Computed values

Calculations on the Ni2Zr2Sc (100) surface [P4/mbm, tetragonal] (3.6 Å film) with r2SCAN+rVV10 yield a work function Φ of 3.5 eV. With r2SCAN+SOC, we obtain for Au substituting for Nb in A15 Nb3Sn [Pm-3n] (1 in 24) a mean density of states in a window of roughly ±0.4 eV centred on E_F of 0.869 states/eV per atom.